Simulation summary

With r²SCAN+rVV10, we obtain for ScNbPb2F6 (Amm2, #38) a ΔH_f of -2.6 eV/atom.
Calculations on MoB2 (P63/mmc) with SCAN (remark: doubtful: it includes the strain energy of another functional's geometry) yield a ΔH_f of -0.4 eV/atom. Experimentally, MoB2 (hexagonal, P6/mmm) has a formation enthalpy of -96.3 kJ/mol (298 K).
With PBE, we obtain for HfZr3N4 (P-3m1, #164) (P-3m1 ordering, 25% unlike pairs) a ΔH_f of -1.7 eV/atom.
Calculations on ZrMoN2 (P4/mmm, #123) with WC (remark: doubtful: it includes the strain energy of another functional's geometry) yield a ΔH_f of -1.1 eV/atom.
With PBEsol, we obtain for Cu2ClBr (Amm2, #38) a ΔH_f of -0.2 eV/atom.
With SevenNet-0 (machine-learned potential), we obtain for Ce2ZrS6 (P-3m1) a ΔH_f of -1.6 eV/atom.
With PBEsol, we obtain for Sn4As3 (R-3m, #166) a ΔH_f of -0.1 eV/atom.
Calculations on Li2FeCoO4 (C2/m, #12) with AM05 (remark: doubtful: it includes the strain energy of another functional's geometry) yield a ΔH_f of -1.6 eV/atom.
With r2SCAN, we obtain for HfPtGe2 (Pmn21, #31) a ΔH_f of -0.5 eV/atom.
Calculations on SrAl2ZrO6 (P4/mmm) with SCAN yield a ΔH_f of -3.3 eV/atom.
With revPBE, we obtain for W2MoO9 (Cmmm) (remark: doubtful: it includes the strain energy of another functional's geometry) a ΔH_f of -1.9 eV/atom.
With PET-MAD-S 1.6 (machine-learned potential), we obtain for ScGaAl2N4 (Pm, #6) a ΔH_f of -1.4 eV/atom.
With LDA, we obtain for Al2AsSb (P-4m2, #115) a ΔH_f of -0.3 eV/atom.
With LDA, we obtain for SnPbS2 (R-3m) a ΔH_f of -0.6 eV/atom.
With r²SCAN+rVV10, we obtain for H2NiO2 (P-3m1, #164) (initial symmetry C2/m) a ΔH_f of -1.1 eV/atom. In the lab, it shows a formation enthalpy of -129.1 kcal/mol (298 K, EMF and calorimetry).
Calculations on CuGeVO4 (Cmcm, #63) with PBE+U yield a ΔH_f of -1.9 eV/atom.